Calculated properties

At the ωB97X-D3(BJ) level, the gas-phase protolysis Ti(NH2)CpCl2 + NH3 → Ti(NH2)2CpCl + HCl shows a bond length r(Ti–Cl) (reactant 1, reacting bond) of 2.24 angstrom, a Mayer bond order of the reacting Ti-Cl bond in the first reactant of 1.06, a net charge on the Ti atom in reactant 1 by Hirshfeld partitioning of 0.38 e, a H–N bond length (reacting bond, second reactant) of 1.01 angstrom and a MBO of the reacting H–N bond in reactant 2 of 1.00.